Formula & System & Method & Remark & Initial-state O 1s binding-energy shift (relative to its element's mean in the defect-free film) [eV] & Initial-state O 1s binding-energy shift (relative to the same atom without the defect) [eV] \\
\hline
amorphous InGaZnO$_{4}$ & O atom (bonded to 2 Ga and 2 Zn; 3.75 Å from the defect) at an O vacancy holding one H (charge -1; as H on metal; the missing O was bonded to 1 In, 1 Ga and 1 Zn; nearest metals In at 1.9 Å, Ga at 2.1 Å, Zn at 2.1 Å, Ga at 2.8 Å and Ga at 3.2 Å) & r2SCAN meta-GGA & not checked against measurements; a learned potential made the glass; it may ionize in a larger cell; metals trap two of the electrons, and in HSE06 such forms are almost never as stable as charge +1; without the cell's charged background, about 0.2 eV higher per unit of positive charge; with the core hole its sign may differ & -0.30 & -0.15 \\
amorphous indium gallium zinc oxide with an atomic ratio of In:Ga:Zn = 1:2:1 & O atom (bonded to 2 Ga and 1 Zn; 3.75 Å from the defect) at interstitial H (charge +1; as a hydroxyl; nearest metals Ga at 2.4 Å, Ga at 2.4 Å, Ga at 2.7 Å, Ga at 2.8 Å and Ga at 3.2 Å) & r2SCAN meta-GGA & not checked against measurements; a learned potential made the glass; includes a lasting rearrangement of the glass; without the cell's charged background, about 0.2 eV higher per unit of positive charge; with the core hole its sign may differ & 0.28 & 0.06 \\
amorphous indium gallium zinc oxide with an atomic ratio of In:Ga:Zn = 4:1:1 & O atom (bonded to 2 In and 2 Ga; 3.42 Å from the defect) at an O vacancy (charge +2; the missing O was bonded to 3 In and 1 Ga; nearest metals Ga at 2.1 Å, In at 2.5 Å, In at 2.5 Å, In at 2.6 Å and Zn at 2.8 Å) & r2SCAN meta-GGA & not checked against measurements; a learned potential made the glass; without the cell's charged background, about 0.2 eV higher per unit of positive charge; with the core hole its sign may differ & 0.56 & 0.21 \\
amorphous indium gallium zinc oxide with an atomic ratio of In:Ga:Zn = 1:3:2 & O atom (neighbours Ga at 1.84 Å (which has 4 O), In at 2.03 Å (5 O), Zn at 2.13 Å (5 O); 2.58 Å from the defect) at interstitial H (charge -1; as H on metal; nearest metals Zn at 1.7 Å, In at 1.8 Å, Ga at 2.8 Å, In at 3.2 Å and Zn at 3.2 Å) & r2SCAN meta-GGA & not checked against measurements; a learned potential made the glass; the structure isn't a minimum in HSE06; usually not the lowest form at this charge; without the cell's charged background, about 0.2 eV higher per unit of positive charge; with the core hole its sign may differ & -0.23 & -0.49 \\
amorphous indium gallium zinc oxide with an atomic ratio of In:Ga:Zn = 1:1:2 & O atom (neighbours Zn at 1.83 Å (which has 3 O), Zn at 1.92 Å (4 O), In at 2.10 Å (4 O); 3.96 Å from the defect) at an O vacancy holding one H (charge -1; as H on metal; the missing O was bonded to 3 In and 1 Zn; nearest metals Zn at 1.9 Å, In at 2.2 Å, In at 2.6 Å, In at 3.1 Å and Zn at 3.7 Å) & r2SCAN meta-GGA & not checked against measurements; a learned potential made the glass; metals trap two of the electrons, and in HSE06 such forms are almost never as stable as charge +1; includes a lasting rearrangement of the glass; without the cell's charged background, about 0.2 eV higher per unit of positive charge; with the core hole its sign may differ & -0.79 & -1.19 \\
amorphous In-Ga-Zn oxide (In:Ga:Zn = 5:1:6) & O atom (bonded to 1 In, 1 Ga and 2 Zn; 2.82 Å from the defect) at interstitial H (charge -1; as H on metal; nearest metals Zn at 1.7 Å, In at 2.0 Å, In at 2.6 Å, Zn at 3.0 Å and Ga at 3.1 Å) & r2SCAN meta-GGA & not checked against measurements; a learned potential made the glass; usually not the lowest form at this charge; without the cell's charged background, about 0.2 eV higher per unit of positive charge; with the core hole its sign may differ & 0.58 & 0.44 \\
amorphous indium gallium zinc oxide with an atomic ratio of In:Ga:Zn = 4:2:3 & O atom (bonded to 1 In, 1 Ga and 1 Zn; 2.62 Å from the defect) at an O vacancy (charge +2; the missing O was bonded to 3 In; nearest metals In at 2.3 Å, In at 2.4 Å, In at 2.7 Å, Ga at 3.0 Å and Zn at 3.1 Å) & r2SCAN meta-GGA & not checked against measurements; a learned potential made the glass; includes a lasting rearrangement of the glass; without the cell's charged background, about 0.2 eV higher per unit of positive charge; with the core hole its sign may differ & 0.32 & 0.39 \\
amorphous In-Ga mixed oxide with a molar In-to-Ga ratio of 1:1 & O atom (bonded to 3 In; to 3 In and 1 Ga without the defect; 2.32 Å from the defect) at an O vacancy holding one H (charge +1; as H on metal; the missing O was bonded to 2 In and 2 Ga; nearest metals In at 2.2 Å, Ga at 2.4 Å, Ga at 2.4 Å, In at 2.8 Å and Ga at 3.4 Å) & r2SCAN meta-GGA & not checked against measurements; a learned potential made the glass; without the cell's charged background, about 0.2 eV higher per unit of positive charge; with the core hole its sign may differ & 0.04 & -0.12 \\